formula  space group  system  method  remark  enthalpy relative to the wurtzite phase [meV/atom]
cadmium monosulfide  #194  P = 3 GPa  PBE  -  88.67
aluminium nitride  #216  P = 3 GPa  PBEsol  doubtful: it includes the strain energy of another functional's geometry  22.86
rock-salt aluminium antimonide  #225  P = 0.5 GPa  r²SCAN+SOC  doubtful: it includes the strain energy of another functional's geometry  270.5